DFT results

Task: estimate the r²SCAN-D4/SMD//B3LYP-D4 with 12 explicit outer waters result for the aqueous equilibrium [Sr(C3H2O4)(H2O)7] ⇌ [Sr(C3H2O4)(OH)(H2O)5]⁻ + H2O + H⁺ (ligand, in any protonation state: malonate) (remark: the same calculation in ωB97M-V/SMD missed its lab check; the method's mean absolute error on like measurements is 2.6 log units).
Answer: pKa value at 25 °C 11.6

Q: What does r²SCAN-D4/SMD//B3LYP-D4 with 12 explicit outer waters give for the aqueous equilibrium [MoOF(OH)2(H2O)2] ⇌ [MoOF(OH)3(H2O)]⁻ + H⁺ (remark: the same calculation in ωB97M-V/SMD missed its lab check; the method's mean absolute error on like measurements is 2.6 log units)?
A: The pKa value at 25 °C is 4.7.

Q: What does r²SCAN-D4/SMD//B3LYP-D4 with no outer waters and a literature proton hydration energy give for the ionization equilibrium [Ag(C2H7NO)(H2O)]⁺ ⇌ H⁺ + [Ag(C2H7NO)(OH)] in aqueous media (ligand, in any protonation state: ethanolamine) (remark: the same calculation in ωB97M-V/SMD missed its lab check; the method's mean absolute error on like measurements is 4.0 log units)?
A: The pKa value at 25 °C is 9.7.

Task: estimate the ωB97M-V/SMD//B3LYP-D4 with no outer waters and a literature proton hydration energy result for the aqueous equilibrium [Ru(C2H3O2)2(H2O)4]⁺ ⇌ [Ru(C2H3O2)2(OH)(H2O)3] + H⁺ (ligand, in any protonation state: acetate) (remark: this method missed its lab check; the method's mean absolute error on like measurements is 4.1 log units).
Answer: pKa value at 25 °C -0.4 and standard molar Gibbs energy of reaction at 25 °C -2.4 kJ mol⁻¹

Task: estimate the ωB97M-V/SMD//B3LYP-D4 with no outer waters and a literature proton hydration energy result for the aqueous-phase conversion of [Sn(C2H4O2)(OH)(H2O)2]⁺ to [Sn(C2H3O2)(OH)(H2O)] with release of H2O and H⁺ (ligand, in any protonation state: acetate) (remark: this method missed its lab check; the method's mean absolute error on like measurements is 4.1 log units).
Answer: pKa value at 25 °C -1.4 and standard molar Gibbs energy of reaction at 25 °C -7.9 kJ mol⁻¹

Q: What does ωB97M-V/SMD//B3LYP-D4 with no outer waters and a literature proton hydration energy give for the solution equilibrium [Y(C2H7O7P2)(H2O)6]^2+ + H2O <=> [Y(C2H6O7P2)(H2O)7]^+ + H^+ (water as solvent) (ligand, in any protonation state: 1-hydroxyethane-1,1-diphosphonate) (remark: this method missed its lab check; the method's mean absolute error on like measurements is 4.1 log units)?
A: The pKa value at 25 °C is -3.2 and the standard molar Gibbs energy of reaction at 25 °C is -18.4 kJ mol⁻¹.

Task: estimate the r²SCAN-D4/SMD//B3LYP-D4 with no outer waters and a literature proton hydration energy result for the ionization equilibrium [Ru(NO3)2(H2O)4]⁺ ⇌ H⁺ + [Ru(NO3)2(OH)(H2O)3] in aqueous media (ligand, in any protonation state: nitrate) (remark: the same calculation in ωB97M-V/SMD missed its lab check; the method's mean absolute error on like measurements is 4.0 log units).
Answer: pKa value at 25 °C -2.4

Q: What does r²SCAN-D4/SMD//B3LYP-D4 with no outer waters and a literature proton hydration energy give for the aqueous equilibrium [Pb(CH2N5)(H2O)4]⁺ ⇌ [Pb(CH2N5)(OH)(H2O)3] + H⁺ (ligand, in any protonation state: 5-aminotetrazolate) (remark: the same calculation in ωB97M-V/SMD missed its lab check; the method's mean absolute error on like measurements is 4.0 log units)?
A: The pKa value at 25 °C is 8.8.

Task: estimate the PBE0-D3(BJ)/SMD//B3LYP-D4 with 12 explicit outer waters result for the aqueous equilibrium [Te(C4H3O6)(OH)4]⁻ ⇌ [Te(C4H2O6)(OH)4]²⁻ + H⁺ (ligand, in any protonation state: L-tartrate) (remark: the same calculation in ωB97M-V/SMD missed its lab check; the method's mean absolute error on like measurements is 2.2 log units).
Answer: pKa value at 25 °C 0.8

Q: What does PBE0-D3(BJ)/SMD//B3LYP-D4 with 12 explicit outer waters give for the acid dissociation [Ba(C3H3O4)(H2O)8]⁺ ⇌ [Ba(C3H2O4)(H2O)6] + 2 H2O + H⁺ in water (ligand, in any protonation state: malonate) (remark: the same calculation in ωB97M-V/SMD missed its lab check; the method's mean absolute error on like measurements is 2.2 log units)?
A: The pKa value at 25 °C is 4.6.

Task: estimate the PBE0-D3(BJ)/SMD//B3LYP-D4 with 12 explicit outer waters result for the acid dissociation [WO2(H3SiO4)2(H2O)2] ⇌ [WO2(H3SiO4)2(OH)(H2O)]⁻ + H⁺ in water (ligand, in any protonation state: silicate) (remark: the same calculation in ωB97M-V/SMD missed its lab check; the method's mean absolute error on like measurements is 2.2 log units).
Answer: pKa value at 25 °C 3.4

Task: estimate the ωB97M-V/SMD//B3LYP-D4 with no outer waters and a literature proton hydration energy result for the ionization equilibrium [Ba(OH)(H2O)7]⁺ ⇌ H⁺ + [Ba(OH)2(H2O)6] in aqueous media (remark: this method missed its lab check; the method's mean absolute error on like measurements is 4.1 log units).
Answer: pKa value at 25 °C 16.3 and standard molar Gibbs energy of reaction at 25 °C 92.8 kJ mol⁻¹